Simulation summary

crystal & space group & system & theory & result \\
\hline
tetragonal RuBaPF & P4/nmm, #129 & +2% uniaxial strain along [100] & DFT-HSE06 & calculated band gap E$_{g}$ 0.0 eV \\
tetragonal CuHfSiAs & P4/nmm, #129 & - & DFT (LDA) & density of states N(E) averaged over approximately E$_{F}$ ± 0.2 eV 0.175 states/eV per atom \\